{"formula": "monoclinic ZrO2", "sg": "P21/c, no. 14", "case": "osmium dopant on a zirconium site, charge +3, spin 1/2, about C1 symmetry, nucleus: O with 1 Os at 1.94 Å and 3 Zr at 2.25 to 2.41 Å, 1.94 Å from the atom with the most spin", "xc": "hybrid DFT (HSE06)", "¹⁷O A-tensor eigenvalue of smallest magnitude [MHz]": 4.28, "intermediate-magnitude principal value of the ¹⁷O hyperfine tensor [MHz]": 9.36, "largest-magnitude principal value of the ¹⁷O hyperfine tensor [MHz]": -24.3, "core correction A_1c to the ¹⁷O Fermi-contact hyperfine coupling [MHz]": 5.80}